Calculated properties

| Formula | Space group | System | Method | Remark | Result | observed |
|---|---|---|---|---|---|---|
| ZnMgO₂ | R3̄m, no. 166 | In incorporated on the Zn sublattice (In_Zn), 1 in 7 | DFT-LDA | - | computed width of the largest electronic gap close to E_F 1.952 eV; computed energy gap between occupied and unoccupied states 0.000 eV | Mg0.5Zn0.5O (alloy): band gap = 4.5 eV (film, metastable solid solution) |
| TiZrS₄ (010) surface | P2₁/m, no. 11 | 7.3 Å film | GGA-PBE | - | electron affinity χ 5.02 eV | - |
| MoSBr (001) surface | F4̄3m, no. 216 | 10.1 Å film | PET-OMat-S (machine-learned potential) | - | surface energy per unit area 0.24 J/m2 | - |
| TaZrC₂ | P4/mmm, no. 123 | - | DFT-LDA | - | electronic density of states near the Fermi level (within about 0.2 eV) 0.291 states/eV per atom; average Fermi velocity 7.273 10⁵ m/s | - |
| Cr₃Ti₃S | Cm, no. 8 | - | DFT-LDA | - | computed bandgap 0.00 eV | - |
| Al₂GaSb₃ (112̄0) surface | P3m1, no. 156 | 8.7 Å film | GGA-PBEsol | - | electron affinity χ 4.16 eV | - |
| B1 AgCl (001) surface | - | 11.2 Å film | r²SCAN | - | electron affinity χ 4.20 eV | AgCl (Fm-3m): electron affinity = 3 eV |
| NbMnAs₂ (101̄0) surface | P3̄m1, no. 164 | 9.3 Å film | GGA-PBEsol | doubtful: it includes the strain energy of another functional's geometry | surface energy per unit area 1.35 J/m2 | - |
| Ta₃CP₂ | R32, no. 155 | - | r²SCAN | - | computed bandgap 0.00 eV | - |
| SnHgMn₂ | Pmmm, no. 47 | Zn incorporated on the Sn sublattice (Zn_Sn), 1 in 8 | GGA-PBE | - | electronic density of states near the Fermi level (within about 0.4 eV) 0.680 states/eV per atom; total spin moment per cell 0.000 μB; maximum local spin moment 3.495 μB | - |
| AlYGe | Cmcm, no. 63 | - | GGA-PBEsol | - | computed bandgap 0.00 eV | - |
| alpha-SnS (110) surface | - | 7.6 Å film | rev-vdW-DF2 | doubtful: it includes the strain energy of another functional's geometry | surface energy per unit area 0.50 J/m2 | - |
| alpha-ZrNI | Pmmn | sheet, 2 layers | r2SCAN+D3(BJ) | - | cleaving energy 0.25 J/m2 | - |
| AlInCdO₄ (112̄0) surface | R3m, no. 160 | 5.0 Å film | GGA-PBE | - | surface energy per unit area 0.90 J/m2 | - |
| In3B2AlSb6 | P2 | Si substituting for Sb (next to 1 B), 1 in 12 | SevenNet-0 (machine-learned potential) | - | energy of substitution 0.38 eV | - |
| SrTiO3 | P4/mmm | under +1.5% of biaxial strain in the (001) plane | GGA-PBEsol | - | computed width of the largest electronic gap close to E_F 1.769 eV; computed energy gap between occupied and unoccupied states 1.769 eV | unstrained SrTiO3 (perovskite): band gap = 3.2 eV (approximate value) |